Simulation summary

Zn2Pt4ScYSr2 (C222)
functional: r²SCAN+rVV10
heat of formation: -0.91 eV per atom

Ga2PdV (P4/mmm)
functional: PET-OMat-S (machine-learned potential)
remark: without LO-TO splitting
ω_max(Γ): 252 cm⁻¹